| Formula | Space group | Case | Method | Calculated smallest direct gap [eV] |
|---|---|---|---|---|
| HfSiC₂(112̄0) slab | R3m | 8.3 Å film | PBEsol | 0.846 |